First-principles data

crystal & system & method & remark & base-10 logarithm of the per-site net rate in s⁻¹ at 150 °C, assuming no competing reactions & base-10 logarithm of the per-site net rate in s⁻¹ at 250 °C, assuming no competing reactions & base-10 logarithm of the per-site net rate in s⁻¹ at 350 °C, assuming no competing reactions \\
\hline
amorphous SiO2 with 4.1 OH per nm² & reaction O-H* + Mo(PhEt)2 → O-Mo(PhEt)(PhEt·H)* (Mo(PhEt)2 = bis(ethylbenzene)molybdenum) at a full inhibitor layer of bis(dimethylamino)dimethylsilane (bound by SiMe2(NMe2)2 + H* → SiC4H12N* + C2H7N; 2.1 per nm²), 1.45 nm² cell, gas at 10 Pa & transition-state theory on optB88-vdW//r2SCAN+rVV10 & not checked against measurements; one patch of a glass that a learned potential made; the product can fall back, so it assumes a further step that takes 1 s; the slab has a lower form; with estimated vibrations & -20.7 & -19.7 & -19.1 \\
clean Ru(0001) surface & reaction Ru(tmm)(CO)3 → Ru(tmm)(CO)3* (between the inhibitors; Ru(tmm)(CO)3 = tricarbonyl(trimethylenemethane)ruthenium) at a full inhibitor layer of 1,2,4-triazole (bound by triazole → C2H3N3*; 3.8 per nm²), less one molecule per cell,, 1.57 nm² cell, gas at 10 Pa & transition-state theory on rev-vdW-DF2//r2SCAN+rVV10 & not checked against measurements; from a constrained structure, not a true saddle; the inhibitors move aside, over an unknown barrier; the top may be a constrained point on the way into the layer; with estimated vibrations & 1.8 & 1.3 & 1.0 \\
clean W(110) surface & reaction HfCp(NMe2)3 → C11H22HfN3* + H* (by C-H scission; HfCp(NMe2)3 = (cyclopentadienyl)tris(dimethylamido)hafnium) at a full inhibitor layer of butanal (bound by butanal → C4H7O* + ½ H2; 4.0 per nm²), less one molecule per cell,, 1.48 nm² cell, gas at 10 Pa & transition-state theory on rev-vdW-DF2//r2SCAN+rVV10 & not checked against measurements; other bonds change too; with estimated vibrations & -2.8 & -3.6 & -4.1 \\
amorphous Si3N4, surface groups: 4.3 NH2/nm² + 4.3 NH/nm² & reaction N-H* + Ru(dmpd)2 → N-Ru(dmpd)* + Hdmpd (Ru(dmpd)2 = bis(2,4-dimethylpentadienyl)ruthenium) at a full inhibitor layer of acetylacetone (enol) (bound by Hacac + NH2* → C5H7O2* + NH3; 3.4 per nm²), less one molecule per cell,, 1.16 nm² cell, gas at 10 Pa & transition-state theory on optB88-vdW//r2SCAN+rVV10 & not checked against measurements; a higher saddle may lie on the way; its edge-sharing tetrahedra may be unusually reactive; one patch of a glass that a learned potential made; the slab has a lower form; with estimated vibrations & -20.8 & -17.1 & -14.5 \\